formula & space group & case & method & remark & result \\
\hline
Ta₃V & P4/mmm, No. 123 & - & vdW-DF3-opt2 & - & density of states N(E) averaged over approximately E_F ± 0.2 eV 1.570 states/eV per atom; ⟨v_F⟩ 4.316 10⁵ m/s \\
Zn₂GeSiN₄ & Pm, No. 6 & - & optB88-vdW & doubtful & orientationally averaged effective hole mass (harmonic average) 1.181 m₀ \\
SnIrHfLi & F-43m, No. 216 & - & DFT (LDA) & without LO-TO splitting & highest phonon wavenumber at q = 0 (without LO–TO splitting) 385 1/cm \\
Zn₃BeTe₄ & P-4m2, No. 115 & under biaxial strain of +1.2% in the (100) plane & DFT-PBEsol & - & lowest Γ-point phonon frequency excluding acoustic modes (imaginary reported as negative) 49.06 1/cm; direction-averaged optical dielectric constant 8.651; static refractive index n(0) averaged over directions 2.941 \\